Computed values

compound  space group  theory  remark  energy of formation [eV per atom]  lab value
LiZrIrSi  F-43m  vdW-DF-cx  -  -0.8  -
BaCrSO  P2$_{1}$/m  DFT-PBEsol  -  -1.7  -
Mg$_{2}$PtGaO$_{6}$  R3  DFT (LDA)  -  -2.0  -
ZrTa$_{3}$O$_{6}$  R$\bar{3}$  AM05  doubtful: it includes the strain energy of another functional's geometry  -2.7  -
GaBNP  Pmc2$_{1}$  PET-OMat-S (machine-learned potential)  -  -0.3  -
Cu$_{2}$ZnIn$_{2}$Se$_{4}$S  Cm  DFT-PBEsol  -  -0.5  -
Ba$_{2}$P  I4/mmm  rMS-RPBEl  -  -0.8  -
Mg2Cd2SeS3  P1  PET-MAD-S 1.6 (machine-learned potential)  -  -1.2  -
Co$_{4}$Al$_{4}$SiGe  C2/m  DFT-HSE06  -  -0.3  -
CaZn$_{3}$W$_{4}$O$_{16}$  P2  r2SCAN+D3(BJ)-ATM  doubtful: it includes the strain energy of another functional's geometry  -2.3  -
Cs2KLa3Se6  C2/m  DFT-r2SCAN  -  -2.1  -
Ge$_{9}$Sn$_{5}$  R3m  r2SCAN+rVV10  doubtful: it includes the strain energy of another functional's geometry  0.0  -
In2SiSTe2  P3m1  DFT-r2SCAN  -  -0.2  -
In$_{5}$NP$_{2}$As$_{2}$  R3m  MACE-MPA-0 (machine-learned potential)  -  -0.1  -
Sr2TiO3F2  P4/nmm  SevenNet-l3i5 (machine-learned potential)  -  -3.4  -
TaV$_{2}$C  P6$_{3}$/mmc  DFT-HSE06  -  -0.4  -
LaScGa2  Fm-3m  DFT-r2SCAN  -  -0.6  -
RbNaGa$_{2}$Si$_{2}$  P4mm  DFT-r2SCAN  -  -0.1  -
Ba$_{3}$Sr  P$\bar{6}$m2  DFT (LDA)  -  0.0  -
Cu$_{4}$SiGeTe$_{6}$  Cm  DFT-r2SCAN  -  -0.1  -
Mg$_{5}$CdTe$_{2}$SSe$_{3}$  Pmm2  vdW-DF2  -  -1.0  -
TiS  Cmcm  DFT-PBEsol  -  -1.6  TiS (P63/mmc): formation enthalpy = -65 kcal/mol (298 K)
Ga$_{2}$AlPAs$_{2}$  I$\bar{4}$m2  DFT-PBEsol  -  -0.4  -
B$_{7}$P$_{2}$Bi$_{3}$Sb$_{2}$  R3m  DFT-r2SCAN  -  0.5  -